Calculated properties

When near-interfacial V_O defect with one F atom added, a-Al2O3 on a-InGaZnO4 (z = 0.2 Å into amorphous InGaZnO4, with z = 0 at interface 1) is calculated with r²SCAN (remark: one site in one model; shallow levels aren't counted), the thermodynamically stable charge state for all Fermi levels in the gap of amorphous InGaZnO4 is 1 e.

We ran r²SCAN on oxygen vacancy near the a-SiO2/a-InGaZnO4 interface (z = 5.6 Å into amorphous SiO2, with z = 0 at interface 1) (remark: one site in one model; shallow levels aren't counted) and found that its thermodynamically stable charge state for all Fermi levels in the gap of amorphous InGaZnO4 is 2 e.